Relaxed structures from a DFT study of amorphous Mo36Si54C10; melt-quenched

They can include metastable forms, forms that only their symmetry keeps from distorting, and reference structures, such as a clean host or a free molecule. Many lattices were held, and may come from another functional. Learned potentials proposed many of the starting structures, and made any amorphous part.

A cell of the glass (14 C, 50 Mo and 76 Si atoms), relaxed in PBEsol with its volume free:
140
Lattice="12.4388 0 0 0 12.4388 0 0 0 12.4388" pbc="T T T"
Si 1.62 1.649 0.132
C 3.545 3.648 0.082
Si 9.245 1.684 0.152
Si 0.508 6.803 0.214
Si 11.69 2.834 0.322
Mo 9.158 11.68 0.285
Si 6.096 0.374 0.41
Si 4.597 6.528 0.497
Mo 6.883 2.703 0.684
Si 8.453 4.756 0.748
Mo 12.09 0.315 1.043
Si 0.999 4.407 1.019
Si 11.37 10.443 0.999
C 7.302 11.423 1.018
Mo 3.971 1.931 1.06
Mo 11.056 5.355 1.057
Mo 3.88 8.94 1.239
Si 9.025 7.172 1.274
Si 1.259 9.098 1.259
C 8.779 2.909 1.519
Mo 6.625 8.083 1.523
Si 8.888 9.619 1.547
Si 2.49 6.849 1.637
Si 1.903 11.983 1.646
C 3.639 10.928 1.818
Mo 3.342 4.513 2.089
Mo 11.162 8.327 2.086
Mo 5.771 10.881 2.168
Si 9.811 0.09 2.435
Mo 1.203 2.342 2.448
Mo 10.611 2.437 2.499
C 2.77 1.048 2.647
Si 5.964 1.057 2.757
Si 5.58 3.555 2.766
Si 7.531 6.123 2.835
C 7.501 9.473 2.859
Si 12.311 6.295 2.977
Mo 5.035 6.285 3.056
Mo 8.093 3.791 3.245
C 0.582 8.265 3.224
Mo 0.388 10.505 3.221
Si 11.986 0.546 3.517
Si 5.059 8.647 3.544
Si 10.613 4.503 3.559
Si 2.461 9.159 3.644
Mo 3.401 11.81 3.682
Mo 9.809 6.65 3.78
Si 1.582 4.248 3.926
Mo 3.767 2.274 3.981
Si 9.548 9.183 3.967
Mo 1.968 6.726 4.159
Si 7.055 10.581 4.382
C 5.237 11.067 4.44
Si 12.091 2.94 4.578
Mo 7.281 8.026 4.588
Si 9.954 12.138 4.747
Si 9.293 2.078 4.831
Si 3.847 4.878 4.782
Mo 6.718 2.169 4.872
Mo 11.867 8.267 5.022
Si 1.316 12.216 4.957
Si 6.4 5.323 5.066
Si 5.14 0.363 5.28
Mo 12.023 5.49 5.477
Si 4.142 9.905 5.484
Mo 4.485 7.378 5.725
C 10.429 6.771 5.832
Si 0.29 10.324 5.931
Si 2.253 3.149 6.023
Si 8.506 6.349 5.988
C 0.901 6.994 6.015
Mo 8.754 10.347 6.076
Si 7.741 0.197 6.17
Si 0.45 1.53 6.273
Mo 2.133 8.599 6.29
Si 4.852 2.765 6.378
Mo 3.05 0.871 6.531
Si 10.587 3.728 6.58
Mo 8.07 3.912 6.558
Si 6.433 9.266 6.583
Mo 2.263 5.495 6.844
Si 10.899 11.556 6.876
C 6.663 2.353 7.001
Si 4.747 5.12 7.147
Si 10.395 8.412 7.064
Si 2.463 10.952 7.094
Si 9.446 1.725 7.585
Mo 10.175 5.91 7.836
Si 4.782 12.065 7.81
Mo 8.039 8.03 7.913
Mo 0.251 7.346 8
Si 5.553 7.31 8.042
Mo 4.385 9.565 7.951
Si 0.157 4.849 8.14
Si 11.706 0.98 8.269
Si 7.393 5.634 8.285
Si 2.975 7.394 8.293
Si 7.177 1.132 8.489
Mo 1.477 2.469 8.458
Si 3.914 1.999 8.624
Si 9.379 10.422 8.583
Mo 6.948 11.095 8.569
Mo 5.94 3.455 8.699
Si 1.466 12.313 8.879
Si 8.713 3.837 9.016
Mo 11.028 3.223 9.144
Si 2.966 4.416 9.118
Mo 1.852 9.608 9.171
Mo 11.792 11.054 9.161
C 12.33 9.068 9.255
Mo 10.419 8.317 9.618
Si 6.401 8.819 9.663
Mo 9.604 0.764 10.064
Si 5.039 5.49 10.136
Si 8.615 6.703 10.066
Si 4.197 10.806 10.067
Si 1.608 7.256 10.311
Mo 5.323 0.994 10.533
Mo 11.928 5.959 10.483
Mo 4.218 7.76 10.476
Si 2.764 1.102 10.56
Si 0.868 3.798 10.577
Si 7.536 2.234 10.682
Mo 12.388 1.473 10.758
C 7.101 10.142 10.752
Si 7.453 12.012 10.828
Mo 7.351 4.732 10.926
C 10.439 2.444 11.147
Si 8.935 9.751 11.132
Si 9.999 4.444 11.172
Mo 1.44 11.565 11.337
Si 5.125 3.391 11.417
Mo 12.436 9.032 11.445
Si 11.257 11.629 11.379
Si 6.59 7.066 11.611
Si 2.528 9.335 11.613
Mo 2.652 5.271 11.696
Si 10.549 7.477 11.956
Si 5.822 9.724 12.15
Mo 3.808 11.606 12.335

A cell of the glass (14 C, 50 Mo and 76 Si atoms), relaxed in PBEsol with its volume free:
140
Lattice="12.4836 0 0 0 12.4836 0 0 0 12.4836" pbc="T T T"
Si 9.937 6.581 0.091
Mo 8.979 9.217 0.096
Mo 4.744 6.423 0.236
Mo 0.372 7.157 0.202
Si 1.035 2.223 0.347
Mo 11.175 1.406 0.409
Mo 2.099 4.57 0.37
Mo 7.311 11.877 0.366
Si 10.089 3.937 0.654
Si 4.446 3.974 0.699
Si 0.268 11.966 0.709
Si 2.995 0.503 0.833
Si 4.927 11.111 0.918
Si 10.013 11.501 0.913
C 7.291 9.952 1.07
C 7.846 1.235 1.343
Mo 7.975 5.163 1.303
Si 4.191 8.882 1.319
Si 2.47 7.067 1.362
Si 11.098 8.569 1.415
Si 6.595 2.691 1.469
Mo 2.384 10.744 1.498
C 3.165 3.972 2.143
Si 9.025 7.507 2.07
Mo 6.671 8.232 2.134
Mo 12.081 3.646 2.181
Si 5.746 5.724 2.349
Mo 9.263 2.346 2.447
C 11.378 1.778 2.534
Mo 4.361 2.136 2.466
Si 5.767 0.021 2.608
Si 8.284 0.031 2.722
Mo 8.74 10.19 2.732
Si 1.861 2.764 2.871
Mo 0.606 8.535 2.914
Si 0.526 11.137 2.987
Si 10.237 5.155 3.104
Si 0.208 6.065 3.198
Mo 4.096 7.399 3.235
Si 3.242 12.346 3.216
Mo 10.897 12.419 3.184
C 8.641 4.215 3.264
Si 2.801 5.361 3.341
Mo 4.793 10.282 3.435
Mo 6.694 3.808 3.675
C 6.843 9.724 3.702
Si 11.076 9.934 3.752
Si 2.642 9.397 3.896
Si 7.912 6.786 4.109
Mo 10.454 7.488 4.065
Si 0.359 0.919 4.442
Si 11.432 3.229 4.518
Si 4.1 3.569 4.484
Si 5.754 1.503 4.576
Si 5.184 5.675 4.659
Mo 6.962 11.692 4.738
Si 8.816 0.991 4.78
Mo 1.273 4.317 4.948
Si 8.432 9.08 4.908
Mo 2.723 1.552 4.991
Mo 6.14 8.253 5.101
Mo 9.048 3.442 5.214
Si 0.732 8.856 5.385
Si 4.456 11.755 5.47
Si 12.138 6.156 5.569
Si 3.685 7.679 5.598
Mo 9.721 11.171 5.65
Si 9.691 5.791 5.702
Mo 10.935 1.321 6.035
Si 6.725 3.116 6.061
Mo 7.138 5.536 6.123
C 2.818 12.344 6.206
C 2.369 5.279 6.296
Si 10.366 8.729 6.301
Si 0.735 2.322 6.569
C 11.364 11.929 6.587
Si 3.126 3.377 6.742
Si 4.704 9.657 6.686
Mo 11.41 4.07 6.877
C 3.107 6.285 6.905
Si 2.018 10.956 7.016
Mo 5.851 1.106 7.226
Si 4.887 5.085 7.169
Mo 7.57 9.408 7.235
Mo 12.143 10.212 7.208
Si 7.789 11.882 7.289
Si 0.073 7.519 7.437
Mo 2.384 8.586 7.425
Si 8.581 1.689 7.489
Si 8.814 4.145 7.742
Si 8.407 7.077 7.665
Si 5.918 7.526 7.697
Si 0.196 0.161 7.829
Mo 2.523 1.14 7.852
Si 10.684 5.821 8.262
Mo 10.205 -0.001 8.501
C 4.549 1.034 8.73
Si 10.846 2.434 8.682
Si 5.649 11.582 8.666
Mo 10.394 8.137 8.751
Si 6.923 2.837 8.855
Si 0.458 5.138 8.924
Mo 6.832 5.402 8.936
Mo 4.442 3.317 8.978
Mo 3.68 6.492 9.014
Si 9.092 10.416 9.143
Mo 4.816 9.324 9.179
C 2.787 8.549 9.448
Si 12.144 9.777 9.533
Mo 1.918 10.527 9.554
C 3.644 1.414 9.699
Mo 0.898 7.6 9.765
Mo 7.723 8.368 9.889
Mo 7.333 0.628 9.954
Si 2.501 4.282 10.149
Si 8.896 6.195 10.063
Si 1.938 0.558 10.292
Si 11.846 0.782 10.303
Si 5.566 7.288 10.442
Mo 0.401 3.018 10.451
Si 6.996 10.71 10.455
Mo 11.167 5.815 10.643
C 9.759 9.324 10.592
Si 10.221 3.466 10.738
Si 5.056 4.947 10.742
Si 3.985 10.912 10.949
Si 5.951 2.494 11.083
Si 9.393 0.35 11.196
Si 11.253 8.299 11.226
Si 7.434 4.586 11.326
Si 2.429 6.361 11.321
Mo 11.233 11.105 11.288
Si 5.258 0.297 11.495
Mo 2.969 8.718 11.594
Mo 3.359 2.21 11.66
Mo 8.311 2.442 12.145
Mo 5.911 9.236 12.055
Si 7.434 7.168 12.234
Si 0.779 9.712 12.175
Si 12.257 4.616 12.381

A cell of the glass (14 C, 50 Mo and 76 Si atoms), relaxed in PBEsol with its volume free:
140
Lattice="12.434 0 0 0 12.434 0 0 0 12.434" pbc="T T T"
Mo 5.411 0.58 0.037
C 10.405 7.054 0.021
C 3.499 1.489 0.059
Mo 9.795 0.078 0.333
Mo 1.933 5.486 0.297
Mo 0.01 0.663 0.38
C 0.909 7.28 0.364
Si 10.383 5.225 0.546
Si 9.604 2.53 0.866
Mo 1.992 2.644 0.909
Mo 3.507 10.44 0.941
Mo 6.194 4.992 1.173
Si 4.026 6.897 1.24
Si 6.136 10.659 1.172
Si 1.26 9.058 1.318
Si 7.449 0.383 1.385
Si 7.236 7.17 1.385
Si 8.883 10.47 1.363
Si 5.853 2.659 1.556
Mo 9.531 8.083 1.605
Si 3.581 0.465 1.762
Mo 11.461 10.297 1.81
Si 1.294 11.541 1.847
Si 3.715 4.481 1.864
Mo 11.97 6.844 1.91
Si 12.384 2.318 2.224
Si 0.801 4.545 2.3
Si 10.953 0.372 2.473
Si 8.086 3.976 2.488
Mo 5.336 8.665 2.554
Mo 10.635 4.031 2.697
Mo 8.722 1.455 3.081
Si 2.991 9.164 3.131
C 9.684 10.036 3.147
Si 3.152 2.408 3.205
Si 7.598 8.542 3.236
Mo 5.536 1.037 3.354
Si 9.515 6.174 3.356
Mo 7.536 11.076 3.359
Si 6.185 6.27 3.473
Si 1.326 7.358 3.456
Si 5.051 10.973 3.57
Mo 3.59 6.486 3.769
Si 11.044 8.384 3.784
Mo 2.692 11.735 3.9
Mo 5.07 4.123 3.958
Si 0.312 10.268 4.042
Si 11.839 5.592 4.245
Si 0.3 0.314 4.432
Si 7.132 2.865 4.403
Si 1.901 4.591 4.51
Mo 10.55 11.493 4.524
Si 11.876 2.872 4.698
Si 4.95 8.26 4.967
Si 7.37 0.53 5.106
Si 7.87 6.779 5.076
Mo 8.921 9.071 5.115
Si 10.077 1.443 5.232
Mo 1.726 2.141 5.263
Si 4.308 2.225 5.356
Mo 1.82 8.803 5.445
Si 9.966 4.09 5.477
Si 3.854 10.269 5.655
Si 6.855 10.528 5.772
Mo 10.204 6.561 6.038
Mo 4.891 0.014 6.105
Mo 5.604 6.291 6.207
Si 2.992 6.738 6.18
Mo 11.465 9.233 6.177
Si 6.097 3.894 6.305
Si 0.286 6.93 6.277
Si 1.943 12.092 6.251
Mo 0.14 4.51 6.495
Mo 3.416 4.34 6.632
Si 9.218 10.964 6.59
Mo 8.282 2.622 6.745
Si 11.854 11.682 6.751
Si 6.957 8.275 6.885
Si 8.151 5.161 6.995
C 0.716 8.457 7.205
Mo 3.059 1.571 7.49
Si 0.421 1.833 7.491
Mo 7.304 12.343 7.505
Si 9.39 8.501 7.613
Mo 3.88 8.657 7.643
Si 9.772 0.75 7.671
C 11.505 6.04 7.707
Si 3.561 11.11 7.844
Mo 1.183 10.267 7.957
Mo 5.579 2.394 8.237
Si 6.068 10.001 8.203
Si 1.687 3.626 8.434
Si 3.853 6.167 8.391
C 3.641 3.379 8.534
Si 10.059 3.383 8.467
Si 6.252 5.901 8.564
Si 5.233 0.058 8.801
Mo 9.622 6.275 8.844
Mo 12.107 7.794 8.851
Si 1.745 0.123 9.025
Si 10.99 10.129 8.958
Mo 11.692 0.121 9.137
Si 8.124 10.869 9.195
Si 8.068 1.587 9.296
Mo 12.047 4.816 9.262
Si 2.177 7.979 9.311
C 10.112 1.65 9.353
Mo 7.635 8.34 9.533
Mo 7.735 4.163 9.596
C 7.715 6.294 9.689
C 4.145 3.139 9.817
Si 4.971 8.482 9.812
C 1.088 3.454 10.334
Mo 3.295 10.521 10.257
Mo 3.579 1.137 10.401
Si 10.031 8.034 10.525
Si 0.941 9.818 10.451
C 4.848 11.984 10.616
Si 0.803 1.593 10.67
Si 6.113 2.466 10.698
Si 10.077 4.464 10.691
Si 3.72 5.993 10.875
Si 0.479 6.482 10.946
Si 10.658 1.713 11.13
Mo 9.348 10.406 11.118
Mo 6.124 10.492 11.132
Si 5.949 5.107 11.156
Si 7.794 0.178 11.286
C 1.834 3.856 11.52
Si 11.688 11.088 11.622
Mo 8.45 6.27 11.672
C 4.361 9.294 11.715
Mo 2.631 8.11 11.806
Mo 4.098 3.477 11.876
Mo 5.661 7.561 11.931
Mo 11.86 8.565 12.01
Si 2.143 12.101 11.962
Mo 12.061 3.568 12.079
Si 7.849 8.789 12.117
Si 7.943 3.846 12.192
